According to the study of a defect (r²SCAN, against HSE06's band edges), Cu on Mg's site in rock-salt MgS in Fm-3m has a defect formation energy at mid-gap under the most favorable growth conditions of 0.67 eV.
At the the study of a defect (r²SCAN, against HSE06's band edges) level, interstitial H in BeGeAs2 in I-42d shows a defect formation energy at mid-gap under the most favorable growth conditions of 2.13 eV.
At the the study of a defect (r²SCAN, against HSE06's band edges, with one trapped carrier's self-interaction removed) level, P at the S position in wurtz-stannite AgCd2GaS4 shows a defect formation energy at mid-gap under the most favorable growth conditions of 1.40 eV.
At the the study of a defect (r²SCAN+rVV10, against HSE06's band edges) level, a Cl interstitial defect in ordered Ga0.5Al0.5BO3 in R-3, #148 shows a defect formation energy at mid-gap under the most favorable growth conditions of 9.69 eV and a formation energy of interstitial Cl at mid-gap, referenced to elemental Cl of 8.49 eV.
At the the study of a defect (r²SCAN, against HSE06's band edges, with one trapped carrier's self-interaction removed) level, K at the Ba position in Ba2IrNbO6 in P63mc, #186 shows a defect formation energy at mid-gap under the most favorable growth conditions of -1.00 eV.
According to the study of a defect (r²SCAN, against HSE06's band edges, with one trapped carrier's self-interaction removed), Si at the N position in BaBiO2(NO3) in Cm, #8 has a defect formation energy at mid-gap under the most favorable growth conditions of 1.82 eV.
According to the study of a defect (r²SCAN+rVV10, against HSE06's band edges), a H interstitial defect in Zr2O2SeS in P4/nmm, #129 has a defect formation energy at mid-gap under the most favorable growth conditions of 2.14 eV.
According to the study of a defect (r²SCAN, against HSE06's band edges), N at the O position in delta-SrSiO3 has a defect formation energy at mid-gap under the most favorable growth conditions of 1.79 eV.